Simulation summary

Formula & Space group & Case & Theory & Remark & Result & experiment \\
\hline
MoMnAs & P-43m & +1.5% uniaxial strain along [110] & PET-OMat-S (machine-learned potential) & - & energy relative to the unstrained cell 1.662 meV/atom; uniaxial stress, positive in tension 2.288 GPa & - \\
Al2Cu4NiTi & Pmmm & (010) plane strained biaxially by -1% & PBEsol & - & computed band gap 0.00 eV & - \\
Ag2IrSc4Zn & R-3m & - & r2SCAN & - & volume 18.7 Å³ per atom & - \\
wolframite-type MgO4W & P2/c & - & r²SCAN+rVV10 & doubtful & hole mass (harmonic mean over directions) 3.850 m_e & - \\
AsNOTh2 & P1 & - & HSE06 & - & density 9.572 g/cm³; mean distance to the nearest neighbour 2.497 Å; lattice constant a 8.065 Å; lattice constant b 8.068 Å; lattice constant c 8.079 Å & - \\
C2N2O6S2 & C2/c & pressure: 4.5 GPa & r²SCAN+D3(BJ)-ATM & doubtful & hole mass (harmonic mean over directions) 5.344 m_e & - \\
ZrI2 & R3m & - & OFR2 & doubtful: it includes the strain energy of another functional's geometry & energy of formation -1.18 eV per atom & ZrI2 (phase not stated): formation enthalpy = -259 kJ/mol (298 K) \\
GaLuOY6 & F-43m & - & LAK & - & density of states within about 0.2 eV of the Fermi level 0.516 states/eV per atom & - \\
B2 WMo & Pm-3m & +2% biaxial strain in the (001) plane & TPSS & - & computed band gap 0.00 eV & - \\
PuSn & Fm-3m & - & HSE06 & not the ground state & volume 32.9 Å³ per atom & - \\
CoNi3 & I4/mmm & - & SevenNet-l3i5 (machine-learned potential) & without LO-TO splitting & top optical phonon 319 cm⁻¹ & - \\
LaAlS3 & Pm-3m & - & SevenNet-l3i5 (machine-learned potential) & - & volume 20.5 Å³ per atom & - \\
AlGaIn6N8 & P3m1 & (0001) plane strained biaxially by -1.2% & r2SCAN & - & mean electron mass 0.09 electron masses & - \\
Bi2GeSe2Te2 & R-3m & - & rSCAN & - & volume 28.9 Å³ per atom & - \\
Al2FeOZr4 & P-3m1 & - & PBEsol & - & density of states within about 0.2 eV of the Fermi level 0.604 states/eV per atom & - \\
Cu2Ga4In & C2/m & - & r2SCAN & - & density of states within about 0.2 eV of the Fermi level 0.307 states/eV per atom & - \\
CaSeTeZn & R3m & - & vdW-DF3-opt1 & - & energy of formation -0.87 eV per atom & - \\
Co2MgZr & Fm-3m & - & WC & - & volume 14.2 Å³ per atom & - \\
MgPbSe2 & C2/m & - & r2SCAN & - & computed band gap 1.07 eV & - \\
BaO6PbSn2 & Amm2 & +1% biaxial strain in (001), no Poisson relaxation & r2SCAN & - & mean electron mass 0.28 electron masses & - \\
Cu2HgPbS3Se & Cm & - & vdW-DF2 & - & density of states within about 0.4 eV of the Fermi level 0.396 states/eV per atom & - \\
SrPbO3 & Pm-3m & - & WC & - & density of states within about 0.2 eV of the Fermi level 0.227 states/eV per atom & - \\
cubic Laves phase Al2La & Fd-3m & - & r2SCAN & - & density of states within about 0.2 eV of the Fermi level 0.582 states/eV per atom & - \\
Bi2S4Sb & Imma & - & r²SCAN+SOC & doubtful: it includes the strain energy of another functional's geometry & energy of formation -0.19 eV per atom & - \\